Simulation summary

## L12 LaSn3, Sn-site Sb, sublattice concentration 1/24
PET-OMat-S (machine-learned potential) results
substitutional energy: -0.06 eV

## ordered W0.5Mo0.5O3 [P4mm], Mo-site vanadium, sublattice concentration 1/4
r²SCAN results
remark: doubtful: it includes the strain energy of another functional's geometry
substitutional energy: 0.78 eV

## RuPtO4 [Cmmm], O-site N (next to 1 Pt and 2 Ru), sublattice concentration 1/16
GGA-PBEsol results
substitutional energy: 2.04 eV

## ordered Ge1.5Si1.5N4 [P-6], N-site C (next to 3 Si), sublattice concentration 1/16
DFT-LDA results
remark: doubtful: it includes the strain energy of another functional's geometry
substitutional energy: 4.30 eV

## TiTa2NbC4 [R3m], Mg substituting for Ti, 1 in 4
GGA-PBE results
substitutional energy: 3.01 eV

## Ag6InSn [P4/mmm], Pb substituting for In, 1 in 4
GGA-PBE results
remark: doubtful: it includes the strain energy of another functional's geometry
substitutional energy: 0.59 eV

## ordered Si0.5Ge0.5 [P2/m], Ge-site C (next to 1 Ge and 3 Si), sublattice concentration 1/12
RPBE results
remark: doubtful: it includes the strain energy of another functional's geometry
substitutional energy: 2.05 eV

## HfTa3C4 [Pm-3m], C-site B (next to 2 Hf and 4 Ta), sublattice concentration 1/16
r²SCAN results
remark: doubtful
substitutional energy: 0.33 eV

## HfSiC2 [P3m1], C-site P (next to 1 Hf and 3 Si), sublattice concentration 1/18
r2SCAN+D3(BJ) results
substitutional energy: -0.75 eV

## HfSiO4 [I41/amd], O-site As, sublattice concentration 1/24
GGA-PBEsol results
remark: doubtful: it includes the strain energy of another functional's geometry
substitutional energy: 9.82 eV

## InGaNSb [R3m], Ga-site Cd, sublattice concentration 1/7
MACE-MPA-0 (machine-learned potential) results
substitutional energy: 0.98 eV

## C15 NbCr2, Nb-site Ta, sublattice concentration 1/8
GGA-PBEsol results
remark: doubtful: it includes the strain energy of another functional's geometry
substitutional energy: -0.28 eV